* 5-layer stack of BN in Ab Bc Cb Ba Ac stacking, bottom-up stacking notation, uppercase anions: rev-vdW-DF2 with spin-orbit coupling (remark: not checked against measurements) VB edge position at K relative to E_vac on the upper side -5.621 eV, projected weight of the highest-energy valence band state on layer 1 from the bottom 100 %, projected weight of the highest-energy valence band state on layer 2 from the bottom 0.00 %, projected weight of the highest-energy valence band state on layer 3 from the bottom 0.00 %, projected weight of the highest-energy valence band state on layer 4 from the bottom 0.00 %, projected weight of the highest-energy valence band state on layer 5 from the bottom 0.00 %